DFT results

Crystal; Space group; System; Method; ⟨ε⊥⟩ [%]
In2Ga2SSe3; P3m1; +0.5% uniaxial strain along [1-100]; PBE+D3(BJ); -0.130
TiReGe; P-62m; +1% uniaxial strain along [11-20]; r²SCAN; -0.317
ordered W0.5Mo0.5O2; P-6m2; -1% uniaxial strain along [1-100]; PBE+D3(BJ); 0.225
BaTi2Sb2S; P4/mmm; +0.8% uniaxial strain along [001]; PBEsol; -0.155
ReCl6; R-3; -3% uniaxial strain along [0001]; r2SCAN+rVV10; 0.681
PtZnAl4; I422; -1.6% uniaxial strain along [001]; LDA; 0.424
6H-BaTiO3; -; +1% uniaxial strain along [1-100]; PBE; -0.231
GeSiCSn; P3m1; -2.4% uniaxial strain along [11-20]; PBE; 0.483
Nb4InC3; P63/mmc; +0.8% uniaxial strain along [0001]; PBEsol; -0.172
Pb2GaSbO6; P4/mmm; +1.5% uniaxial strain along [110]; PBEsol; -0.394
W3MoO12; P4; -1% uniaxial strain along [001]; PBE; 0.172
AlInGa2S6; R3; +1.5% uniaxial strain along [11-20]; LDA; -0.489
MgNb2O6; P-421m; +1.5% uniaxial strain along [110]; PBE; -0.224
InGaPAs; P3m1; -1% uniaxial strain along [0001]; PBE; 0.194
ZrSn3Se8; P-3m1; -1.5% uniaxial strain along [1-100]; PBE+D3(BJ); 0.506
hexagonal PtSn; -; +1% uniaxial strain along [1-100]; PBEsol; -0.401